First-principles data

[r²SCAN] Ca4Ti2Ta3N9 (space group P2/m, #10): magnetization M = 0.00 Bohr magnetons per atom
[the Boltzmann equation for a metal (on r2SCAN's electron-phonon coupling, with PBEsol's spin-orbit correction)] Rb2Au5In8 (space group P-3m1, #164), spin-orbit: if heavy: resistivity due to phonon scattering at 300 K, calculated with the r2SCAN functional and any correction for spin-orbit interaction = 32.34 uOhm cm, smallest principal value of the phonon-limited resistivity tensor at 300 K = 21.66 uOhm cm, ratio of the largest to the smallest principal resistivity = 109.62, conduction-electron mean free path at 300 K calculated with r2SCAN plus any correction for spin-orbit interaction = 9.7 nm, τ_Drude (300 K, r2SCAN, SOC-corrected where applicable) = 11.5 fs, r2SCAN square-wire resistivity ρ (w = 8 nm, T = 300 K, any SOC correction included) = 37.2 uOhm cm